formula & symmetry & theory & density of states N(E) averaged over approximately E$_{F}$ ± 0.2 eV [states/eV per atom] & avg. Fermi velocity v$_{F}$ [10⁵ m/s] \\
\hline
Pt$_{2}$YBa & No. 123 & HSE12 & 0.345 & 8.320 \\